{"formula": "WTeO₆", "sg": "P2₁/c, No. 14", "xc": "DFT (PBEsol)", "ΔEf [eV per atom]": -1.55}
{"formula": "SnTiPb₂O₆", "sg": "P4/mmm, No. 123", "xc": "DFT (PBE)", "ΔEf [eV per atom]": -1.82}